Simulation summary

Formula  Case  Method  Remark  Result
isolated slab with 3 metal-atom layers built from bulk ferroelectric Pca21 Hf$_{0.5}$Zr$_{0.5}$O$_2$ in the (111) orientation  polar axis c, Hf and Zr in alternate planes, bare  HSE06 on r2SCAN+rVV10 geometries  not checked against measurements; the k-mesh can miss a band edge  ionisation potential at the positive polar surface 6.97 eV; ionization potential (IP) of the negative polar face 7.92 eV; EA of the positively polarized surface 2.14 eV; EA (negative polar face) 3.08 eV; calculated bandgap energy (counting any surface states) 4.84 eV
free-standing ZrO$_2$ slab (parent phase: tetragonal P42/nmc, orientation: (001), cation layers: 2)  indexed on a 3.6 × 3.6 × 5.2 Å cell, with 2 H2O taken up on each face per 26 Å² cell  one-shot HSE06 on r2SCAN+rVV10 orbitals and geometries  not checked against measurements; the film left that phase as it relaxed, and what it became depends on the search; sensitive to the arrangement of H; the k-mesh can miss a band edge  average ionization potential of the two surfaces 6.56 eV; electron affinity referenced to the mean vacuum level of the two surfaces 0.66 eV; calculated bandgap energy (counting any surface states) 5.90 eV
isolated slab with 4 metal-atom layers built from bulk ferroelectric Pca21 HfO$_2$ in the (011) orientation  polar axis c, 1×2 cell, with 1 × (O²⁻ added on the positive face and O²⁻ taken off on the negative face) per 74 Å² cell, faces named by its polarization as cut  HSE06 on r2SCAN+rVV10 geometries  not checked against measurements; the film left that phase as it relaxed, and what it became depends on the search; the k-mesh can miss a band edge  ionisation potential at the positive polar surface 7.31 eV; ionization potential (IP) of the negative polar face 6.46 eV; EA of the positively polarized surface 2.46 eV; EA (negative polar face) 1.60 eV; calculated bandgap energy (counting any surface states) 4.85 eV